rhombohedral SrPd (R3̄m); PET-MAD-S 1.6 (machine-learned potential) (remark: without LO-TO splitting); highest optical phonon frequency at Γ 192 cm-1
orthorhombic CuAsTe (Pnma); PET-OMat-S (machine-learned potential); V/N 25.3 Å3/atom
RbZn4P3 (R-3m); r²SCAN; harmonic mean of the directional hole effective masses 0.253 m0
cubic AuAgZnIn (F4̄3m); PET-OMAD-S (machine-learned potential); formation energy -0.08 eV atom⁻¹
rhombohedral Pb₃MgS₂Se₂ (R3m); r²SCAN; formation energy -0.86 eV atom⁻¹
orthorhombic Ta₂NbWRu₂ (Cmmm), -1.5% uniaxial strain along [001]; HSE06 (remark: without LO-TO splitting); highest optical phonon frequency at Γ 248 cm-1
monoclinic Cs₂Pb₂STe₂ (C2/m); PBEsol (remark: doubtful); orientationally averaged electronic relative permittivity ε_r,∞ 6.978; static refractive index n(0) averaged over directions 2.642
ilmenite cadmium metastannate (R3̄), -2.4% biaxial strain in the (10-10) plane; HSE06; calculated smallest valence-to-conduction band gap at the same k-point 2.920 eV [measured: unstrained CdSnO3 (ilmenite, R-3): band gap = 3.07 eV]